Simulation summary

Crystal & System & Method & Remark & Result \\
\hline
NbI$_5$ + SiH(CH$_3$)$_3$ → NbHI$_4$ + SiI(CH$_3$)$_3$ (gas-phase ligand exchange) & - & r2SCAN-D4//ωB97X-D3(BJ) & not checked against measurements & reaction enthalpy at 298 K -14.6 kJ/mol \\
the gas-phase protolysis Hf(N(CH3)2)4 + CH3OH → Hf(N(CH3)2)3(CH3O) + HN(CH3)2 & - & PW6B95-D3(BJ)//ωB97X-D3(BJ) & the same calculation in ωB97M-V missed its lab check on transition metals' reaction enthalpies & reaction enthalpy at 298 K -71.2 kJ/mol \\
gas-phase proton-transfer ligand exchange between WOCl$_4$ and CH$_3$C(O)OH forming WO(CH$_3$C(O)O)Cl$_3$ + HCl & - & ωB97M-V//ωB97X-D3(BJ) & this method missed its lab check on transition metals' reaction enthalpies & reaction enthalpy at 298 K -23.9 kJ/mol; Gibbs energy of reaction at 100 °C and 1 bar -14.1 kJ/mol; Gibbs energy of reaction at 200 °C and 1 bar -11.4 kJ/mol; Gibbs energy of reaction at 300 °C and 1 bar -8.9 kJ/mol; Gibbs energy of reaction at 400 °C and 1 bar -6.4 kJ/mol \\
vapor-phase oxidative addition (OA) step Ir(CH$_2$CHCH$_2$)(CO)$_2$ + SiH$_4$ → IrH(CH$_2$CHCH$_2$)(SiH$_3$)(CO)$_2$ & - & r2SCAN-D4//ωB97X-D3(BJ) & the same calculation in ωB97M-V missed its lab check on transition metals' reaction enthalpies & reaction enthalpy at 298 K -72.6 kJ/mol \\
the gas-phase abstraction Ti(CH3)Cl3 + SiH3 → Ti(CH3)Cl2 + SiH3Cl & - & ωB97M-V//ωB97X-D3(BJ) & this method missed its lab check on transition metals' reaction enthalpies & reaction enthalpy at 298 K -73.2 kJ/mol; Gibbs energy of reaction at 100 °C and 1 bar -81.4 kJ/mol; Gibbs energy of reaction at 200 °C and 1 bar -82.8 kJ/mol; Gibbs energy of reaction at 300 °C and 1 bar -84.1 kJ/mol; Gibbs energy of reaction at 400 °C and 1 bar -85.2 kJ/mol \\
the gas-phase protolysis Ti(N(CH3)2)4 + (CH3)2NNH2 → Ti(CH3N(CH3)NH)(N(CH3)2)3 + HN(CH3)2 & - & PW6B95-D3(BJ)//ωB97X-D3(BJ) & the same calculation in ωB97M-V missed its lab check on transition metals' reaction enthalpies & reaction enthalpy at 298 K -24.9 kJ/mol \\
Co(CH$_2$CHCH$_2$)(CO)$_3$ + Al(C$_2$H$_5$)$_3$ → Co(C$_2$H$_5$)(CO)$_3$ + Al(CH$_2$CHCH$_2$)(C$_2$H$_5$)$_2$ (gas-phase ligand exchange) & - & CCSD(T)//ωB97X-D3(BJ) & not checked against measurements; a large T1 diagnostic & reaction enthalpy at 298 K 74.5 kJ/mol \\
gas-phase reaction CH3CH2NCH2 → CH2NCH2 + CH3 & - & r2SCAN+rVV10//PBE0-D3(BJ) & not checked against measurements & reaction enthalpy at 298 K 283.4 kJ/mol \\
gas-phase reaction W(CH$_3$O)$_2$Cl$_3$ + CH$_3$OH → W(CH$_3$O)$_3$Cl$_2$ + HCl & - & ωB97M-V//ωB97X-D3(BJ) & this method missed its lab check on transition metals' reaction enthalpies; strong spin-orbit coupling is left out & reaction enthalpy at 298 K 5.1 kJ/mol; Gibbs energy of reaction at 100 °C and 1 bar 12.8 kJ/mol; Gibbs energy of reaction at 200 °C and 1 bar 15.0 kJ/mol; Gibbs energy of reaction at 300 °C and 1 bar 17.1 kJ/mol; Gibbs energy of reaction at 400 °C and 1 bar 19.1 kJ/mol \\
Sc(CH$_3$)Br$_2$ + Al(CH$_3$)$_3$ → Sc(CH$_3$)$_2$Br + Al(CH$_3$)$_2$Br (gas-phase ligand exchange) & - & PW6B95-D3(BJ)//ωB97X-D3(BJ) & not checked against measurements & reaction enthalpy at 298 K 59.1 kJ/mol \\
the gas-phase ligand exchange WHCl4 + AlH3 → WH2Cl3 + AlH2Cl & - & ωB97M-V//ωB97X-D3(BJ) & not checked against measurements; a structure keeps a stray imaginary mode; strong spin-orbit coupling is left out & reaction enthalpy at 298 K -91.7 kJ/mol; Gibbs energy of reaction at 100 °C and 1 bar -101.8 kJ/mol; Gibbs energy of reaction at 200 °C and 1 bar -104.5 kJ/mol; Gibbs energy of reaction at 300 °C and 1 bar -107.2 kJ/mol; Gibbs energy of reaction at 400 °C and 1 bar -109.9 kJ/mol \\
gas-phase reaction BBr$_3$ + CH$_3$SH → BBr$_2$SCH$_3$ + HBr & - & CCSD(T)//ωB97X-D3(BJ) & - & reaction enthalpy at 298 K -20.7 kJ/mol \\
gas-phase insertion pathway from SiBr$_4$ + SiHCl to SiHBrClSiBr$_3$ & - & CCSD(T)//ωB97X-D3(BJ) & - & reaction enthalpy at 298 K -199.8 kJ/mol \\
gas-phase reaction In(CH$_3$)$_2$I + HI → In(CH$_3$)I$_2$ + CH$_4$ & - & CCSD(T)//ωB97X-D3(BJ) & - & reaction enthalpy at 298 K -158.1 kJ/mol \\
gas-phase oxygen atom transfer (OAT) reaction of IrCl(CO)$_3$ with N$_2$O forming IrOCl(CO)$_3$ and N$_2$ & - & r2SCAN-D4//ωB97X-D3(BJ) & the same calculation in ωB97M-V missed its lab check on transition metals' reaction enthalpies; a species has a lower, rearranged form & reaction enthalpy at 298 K 9.9 kJ/mol \\
SiHF$_3$ + BH$_3$ → SiH$_2$F$_2$ + BH$_2$F (gas-phase ligand exchange) & - & ωB97M-V//ωB97X-D3(BJ) & not checked against measurements & reaction enthalpy at 298 K 9.8 kJ/mol; Gibbs energy of reaction at 100 °C and 1 bar 2.9 kJ/mol; Gibbs energy of reaction at 200 °C and 1 bar 1.3 kJ/mol; Gibbs energy of reaction at 300 °C and 1 bar -0.2 kJ/mol; Gibbs energy of reaction at 400 °C and 1 bar -1.7 kJ/mol \\
gas-phase protolysis Ni(CH2CHCH2)Cp + CH3CH2OH → Ni(CH2CHCH2)(CH3CH2O) + CpH & - & r2SCAN-D4//ωB97X-D3(BJ) & the same calculation in ωB97M-V missed its lab check on transition metals' reaction enthalpies & reaction enthalpy at 298 K 127.5 kJ/mol \\
gas-phase ligand exchange Ti(N(CH3)2)2Cl2 + BH3 → TiH(N(CH3)2)Cl2 + BH2N(CH3)2 & - & CCSD(T)//ωB97X-D3(BJ) & not checked against measurements & reaction enthalpy at 298 K -30.2 kJ/mol \\
gas-phase ligand exchange MoHCp(CO)3 + AlCl3 → MoHCl(CO)3 + AlCpCl2 & - & r2SCAN-D4//ωB97X-D3(BJ) & not checked against measurements & reaction enthalpy at 298 K 171.0 kJ/mol \\
gas-phase ligand exchange Pt(CH3)3Cp + Zn(C2H5)2 → Pt(C2H5)(CH3)2Cp + Zn(C2H5)(CH3) & - & r2SCAN-D4//ωB97X-D3(BJ) & not checked against measurements & reaction enthalpy at 298 K -22.6 kJ/mol \\
gas-phase ligand exchange SiH$_2$(OCH$_3$)$_2$ + SiH$_4$ → SiH$_3$OCH$_3$ + SiH$_3$OCH$_3$ & - & CCSD(T)//ωB97X-D3(BJ) & not checked against measurements & reaction enthalpy at 298 K 30.3 kJ/mol \\
gas-phase reaction MoO2(acac)2 + C6H5OH → MoO(OC6H5)(acac)2(OH) & second reactant: a molecular model of a phenolic hydroxyl; surface modeled: an oxidised carbon mask, or a resist; acac: acetylacetonate & PBE0-D3(BJ)//ωB97X-D3(BJ) (ωB97X-V for some structures) & not checked against measurements & reaction enthalpy at 298 K 17.7 kJ/mol \\
the gas-phase oxidative addition Rh(Me-amd)(CO)2 + Si2H6 → Rh(Me-amd)(SiH3)2(CO)2 & Me-amd: N,N'-dimethylacetamidinate & PW6B95-D3(BJ)//ωB97X-D3(BJ) & the same calculation in ωB97M-V missed its lab check on transition metals' reaction enthalpies & reaction enthalpy at 298 K -53.8 kJ/mol \\
gas-phase reaction Al(CH3CH(CH3)O)(CH3)2 + SiF(OSiH3)3 → Al(CH3CH(CH3)O)(CH3)F + Si(CH3)(OSiH3)3 & second reactant: a molecular model of a fluoride; surface modeled: silica & r2SCAN-D4//ωB97X-D3(BJ) & not checked against measurements & reaction enthalpy at 298 K -47.5 kJ/mol \\
CuI + Al(C$_2$H$_5$)$_3$ → Cu(C$_2$H$_5$) + Al(C$_2$H$_5$)$_2$I (gas-phase ligand exchange) & - & PBE0-D3(BJ)//ωB97X-D3(BJ) & not checked against measurements & reaction enthalpy at 298 K 16.8 kJ/mol \\
gas-phase reaction RuO(NH$_2$)$_2$F$_2$ + NH$_3$ → RuO(NH$_2$)$_3$F + HF & - & ωB97M-V//ωB97X-D3(BJ) & this method missed its lab check on transition metals' reaction enthalpies & reaction enthalpy at 298 K 8.1 kJ/mol; Gibbs energy of reaction at 100 °C and 1 bar 10.5 kJ/mol; Gibbs energy of reaction at 200 °C and 1 bar 10.9 kJ/mol; Gibbs energy of reaction at 300 °C and 1 bar 11.1 kJ/mol; Gibbs energy of reaction at 400 °C and 1 bar 11.1 kJ/mol \\
WH(CH$_3$)$_5$ + AlH$_3$ → WH$_2$(CH$_3$)$_4$ + AlH$_2$(CH$_3$) (gas-phase ligand exchange) & - & ωB97M-V//ωB97X-D3(BJ) & not checked against measurements & reaction enthalpy at 298 K -52.6 kJ/mol; Gibbs energy of reaction at 100 °C and 1 bar -66.4 kJ/mol; Gibbs energy of reaction at 200 °C and 1 bar -69.5 kJ/mol; Gibbs energy of reaction at 300 °C and 1 bar -72.5 kJ/mol; Gibbs energy of reaction at 400 °C and 1 bar -75.4 kJ/mol \\
gas-phase reaction HfI$_4$ + HCOOH → Hf(HCOO)I$_3$ + HI & - & PBE0-D3(BJ)//ωB97X-D3(BJ) & the same calculation in ωB97M-V missed its lab check on transition metals' reaction enthalpies & reaction enthalpy at 298 K -2.0 kJ/mol \\
gas-phase oxidative addition Ir(EtCp)(CO) + CH4 → IrH(EtCp)(CH3)(CO) & - & PBE0-D3(BJ)//ωB97X-D3(BJ) & the same calculation in ωB97M-V missed its lab check on transition metals' reaction enthalpies; strong spin-orbit coupling is left out & reaction enthalpy at 298 K -159.2 kJ/mol \\
gas-phase reaction TaCl$_5$ + CH$_3$CH$_2$OH → Ta(CH$_3$CH$_2$O)Cl$_4$ + HCl & - & ωB97M-V//ωB97X-D3(BJ) & this method missed its lab check on transition metals' reaction enthalpies & reaction enthalpy at 298 K -42.4 kJ/mol; Gibbs energy of reaction at 100 °C and 1 bar -39.3 kJ/mol; Gibbs energy of reaction at 200 °C and 1 bar -37.9 kJ/mol; Gibbs energy of reaction at 300 °C and 1 bar -36.4 kJ/mol; Gibbs energy of reaction at 400 °C and 1 bar -34.9 kJ/mol \\
the gas-phase ligand exchange SiHCl3 + Si(CH3)3(N(CH3)2) → SiCl3N(CH3)2 + SiH(CH3)3 & - & CCSD(T)//ωB97X-D3(BJ) & not checked against measurements & reaction enthalpy at 298 K -19.0 kJ/mol \\
gas-phase reaction WOF$_2$I$_2$ + HI → WOFI$_3$ + HF & - & r2SCAN-D4//ωB97X-D3(BJ) & the same calculation in ωB97M-V missed its lab check on transition metals' reaction enthalpies & reaction enthalpy at 298 K 47.1 kJ/mol \\